DFT results

We ran DFT (PBEsol) on LiBSiS4 (I-4) and found that its static dielectric constant is 7.7. When Sn2Ba4SeS7 (P1) is calculated with DFT (PBEsol) (remark: doubtful: the cells may differ in a second way, such as a distortion that only some of them made, so their differences needn't come from the stated change), the static dielectric constant is 13.4. We ran DFT (PBEsol) on SrCaZrPbO6 (R3) (+1.6% uniaxial strain along [1-100], other dimensions held) and found that its static dielectric constant is 23.3. We ran DFT (r2SCAN) on Ca2Ga2Al2Se3S5 (P1) and found that its static dielectric constant is 9.3. We ran DFT (PBEsol) on MgSe (R3m) and found that its static dielectric constant is 7.3. When GeAlGaO4 (Cc) is calculated with DFT (r2SCAN), the static dielectric constant is 8.2. When hexagonal TiZnO3 (+0.75% uniaxial strain along [0001]) is calculated with r²SCAN+D3(BJ)-ATM, the static dielectric constant is 24.0. As measured, unstrained TiZnO3 (ilmenite, R-3) has a static permittivity of 19 (ceramic, microwave, 10 GHz). We ran SG4 on double perovskite TaAlSr2O6 and found that its static dielectric constant is 24.5. As measured, it has a static permittivity of 12. We ran DFT (r2SCAN) on GeSe2O6 (P21/c) (+1% biaxial strain in the (100) plane, other dimensions held) and found that its static dielectric constant is 7.4. When HfK2F4BrCl (Cm) (at 1.5 GPa) is calculated with DFT (r2SCAN), the static dielectric constant is 6.7. We ran DFT (PBEsol) on SrMg4S5 (C2/m) and found that its static dielectric constant is 17.5. We ran DFT (PBEsol) on ZrSiO4 (I41/amd) (+1.5% biaxial strain in the (110) plane) and found that its static dielectric constant is 13.4. In experiments on unstrained ZrSiO4 (zircon, I41/amd), the static permittivity is 12 (ceramic, approximate value). We ran DFT (PBEsol) on CdAgKS2 (P2/c) and found that its static dielectric constant is 9.8. When VAlSr2O6 (Fm-3m) is calculated with DFT (r2SCAN), the static dielectric constant is 40.2. When In2LiNaSe4 (I-4) (on the lattice of NaLiGa2Se4) is calculated with DFT (PBEsol), the static dielectric constant is 8.7. When GaAlF6 (R-3) is calculated with DFT (PBEsol), the static dielectric constant is 5.7.